compound; space group; functional; magnetic moment [μ_B/atom]
Tl₂Cu₂GeS₄; P2/c; HSE06+D3; 0.00